| Compound | Symmetry | Theory | Result | experiment |
|---|---|---|---|---|
| tetragonal AGS | - | r2SCAN | average linear coefficient of thermal expansion (CTE) at 100 K 3.0 ppm/K; average linear coefficient of thermal expansion (CTE) at 200 K 6.2 ppm/K; average linear coefficient of thermal expansion (CTE) at room temperature 7.3 ppm/K; average linear coefficient of thermal expansion (CTE) at 400 K 7.8 ppm/K; average linear coefficient of thermal expansion (CTE) at 500 K 8.0 ppm/K | linear thermal expansion coefficient 3.33 10⁻⁶/K (chalcopyrite, 301 K, average over axes, X-ray powder diffraction) |
| rhombohedral BiAlO3 | R3c | r2SCAN | average linear coefficient of thermal expansion (CTE) at 100 K 3.9 ppm/K; average linear coefficient of thermal expansion (CTE) at 200 K 6.3 ppm/K; average linear coefficient of thermal expansion (CTE) at room temperature 7.6 ppm/K; average linear coefficient of thermal expansion (CTE) at 400 K 8.3 ppm/K; average linear coefficient of thermal expansion (CTE) at 500 K 8.6 ppm/K; average linear coefficient of thermal expansion (CTE) at 700 K 9.0 ppm/K | - |